ZrSi₂ (Cmcm, #63), calcium at the zirconium position; DFT (r2SCAN); net Bader charge of calcium: 1.18 e; magnetic moment on the Ca atom: 0 Bohr magnetons; relaxation volume: 7.5 Å^3; nearest Ca–Si separation: 2.76 Å
interstitial Ca in amorphous Al₃O₃N, charge +2, mean over cells' lowest sites; DFT (r2SCAN) (remark: a learned potential made the glass); Ca Bader charge: 1.56 e; net magnetic moment (spin): 0.0 Bohr magnetons